First-principles data

| compound | symmetry | case | method | result |
|---|---|---|---|---|
| alpha-quartz-type BeF₂ | - | mobile electrons | r2SCAN with spin–orbit coupling | Seebeck coefficient at 600 K (doping 1e+18 per cm³) -528 μV/K; Seebeck coefficient at 600 K (doping 1e+19 per cm³) -331 μV/K; Seebeck coefficient at 600 K (doping 1e+20 per cm³) -149 μV/K |
| β-MnB₄O₇ | - | - | r2SCAN+U | rms displacement along one axis at 298 K (Mn) 0.067 Å; rms displacement along one axis at 298 K (B) 0.059 Å; rms displacement along one axis at 298 K (O) 0.061 Å |
| Ba₄Mg(CN₂)₄F₂ | P2₁/c | - | DFT-r2SCAN | rms displacement along one axis at 298 K (Ba) 0.098 Å; rms displacement along one axis at 298 K (Mg) 0.095 Å; rms displacement along one axis at 298 K (C) 0.096 Å; rms displacement along one axis at 298 K (N) 0.121 Å; rms displacement along one axis at 298 K (F) 0.113 Å |
| Ba₂B₂O₅ | P2₁/c | calculated at 300 K | DFT-r2SCAN | frequency below which heat is carried (50%) 36 cm-1; frequency below which heat is carried (90%) 94 cm-1 |